First-principles data

| formula | space group | functional | result |
|---|---|---|---|
| AgTa3O8 | P2_1/c, #14 | Boltzmann equation in r2SCAN | share of the lattice thermal conductivity that is tunnelling between modes at 300 K by the Boltzmann equation in r2SCAN 23.82 %; ratio of the best direction's lattice thermal conductivity to the worst's at 300 K by the Boltzmann equation in r2SCAN 2.05; lattice thermal conductivity in its worst direction at 300 K by the Boltzmann equation in r2SCAN 1.64 W/(m K); mean width of the phonons, as a share of their frequency, at 300 K by the Boltzmann equation in r2SCAN 2.42 %; mean lattice thermal conductivity in r2SCAN at 300 K 2.43 W/(m K) |
| PdTeBrCl | P-1, #2 | Boltzmann equation in r2SCAN+rVV10 | share of the lattice thermal conductivity that is tunnelling between modes at 300 K by the Boltzmann equation in r2SCAN 5.00 %; ratio of the best direction's lattice thermal conductivity to the worst's at 300 K by the Boltzmann equation in r2SCAN 3.84; lattice thermal conductivity in r2SCAN with dispersion forces at 300 K in the worst direction 0.89 W/(m K); mean width of the phonons, as a share of their frequency, in r2SCAN with dispersion forces at 300 K 1.9 %; mean lattice thermal conductivity at 300 K by the Boltzmann equation in r2SCAN 2.07 W/(m K) |
| langasite-type Ba3Ga3TaSi2O14 | - | Boltzmann equation in r2SCAN | share of the lattice thermal conductivity that is tunnelling between modes at 300 K by the Boltzmann equation in r2SCAN 12.14 %; ratio of the best direction's lattice thermal conductivity to the worst's at 300 K by the Boltzmann equation in r2SCAN 1.53; lattice thermal conductivity in its worst direction at 300 K by the Boltzmann equation in r2SCAN 2.61 W/(m K); mean width of the phonons, as a share of their frequency, at 300 K by the Boltzmann equation in r2SCAN 2.38 %; mean lattice thermal conductivity in r2SCAN at 300 K 3.07 W/(m K) |
| ZnGeAsP | I2_12_12_1, #24 | Boltzmann equation in r2SCAN | share of the lattice thermal conductivity that is tunnelling between modes at 300 K by the Boltzmann equation in r2SCAN 0.00 %; ratio of the lattice thermal conductivity in r2SCAN at 300 K in the best direction to that in the worst 1.05; lattice thermal conductivity in r2SCAN at 300 K in the worst direction 22.28 W/(m K); mean width of the phonons, as a share of their frequency, in r2SCAN at 300 K 0.7 %; mean lattice thermal conductivity at 300 K by the Boltzmann equation in r2SCAN 22.66 W/(m K) |
| beta-Ge3N4 | P6_3/m, #176 | Boltzmann equation in r2SCAN | share of the lattice thermal conductivity that is tunnelling between modes at 300 K by the Boltzmann equation in r2SCAN 0.00 %; ratio of the best direction's lattice thermal conductivity to the worst's at 300 K by the Boltzmann equation in r2SCAN 2.68; lattice thermal conductivity in its worst direction at 300 K by the Boltzmann equation in r2SCAN 38.96 W/(m K); mean width of the phonons, as a share of their frequency, in r2SCAN at 300 K 0.2 %; mean lattice thermal conductivity in r2SCAN at 300 K 60.74 W/(m K) |
| ordered ZnTe0.5Se0.5 | P-4m2, #115 | Boltzmann equation in r2SCAN+rVV10 | share of the lattice thermal conductivity that is tunnelling between modes at 300 K by the Boltzmann equation in r2SCAN 0.00 %; ratio of the best direction's lattice thermal conductivity to the worst's at 300 K by the Boltzmann equation in r2SCAN 1.09; lattice thermal conductivity in its worst direction at 300 K by the Boltzmann equation in r2SCAN 12.33 W/(m K); mean width of the phonons, as a share of their frequency, at 300 K by the Boltzmann equation in r2SCAN 1.10 %; mean lattice thermal conductivity at 300 K by the Boltzmann equation in r2SCAN 13.08 W/(m K) |
| TiSn2O4 | P42/mbc | Boltzmann equation in r2SCAN | share of the lattice thermal conductivity that is tunnelling between modes at 300 K by the Boltzmann equation in r2SCAN 16.90 %; ratio of the best direction's lattice thermal conductivity to the worst's at 300 K by the Boltzmann equation in r2SCAN 2.68; lattice thermal conductivity in its worst direction at 300 K by the Boltzmann equation in r2SCAN 2.14 W/(m K); mean width of the phonons, as a share of their frequency, at 300 K by the Boltzmann equation in r2SCAN 5.66 %; mean lattice thermal conductivity in r2SCAN at 300 K 3.34 W/(m K) |
| PtGeTe | P213 | Boltzmann equation in r2SCAN+rVV10 | share of the lattice thermal conductivity that is tunnelling between modes at 300 K by the Boltzmann equation in r2SCAN 0.42 %; ratio of the best direction's lattice thermal conductivity to the worst's at 300 K by the Boltzmann equation in r2SCAN 1.00; lattice thermal conductivity in its worst direction at 300 K by the Boltzmann equation in r2SCAN 16.50 W/(m K); mean width of the phonons, as a share of their frequency, at 300 K by the Boltzmann equation in r2SCAN 0.29 %; mean lattice thermal conductivity at 300 K by the Boltzmann equation in r2SCAN 16.50 W/(m K); mean lattice thermal conductivity in r2SCAN with dispersion forces at 300 K in grains of 20 nm 3.268 W/(m K) |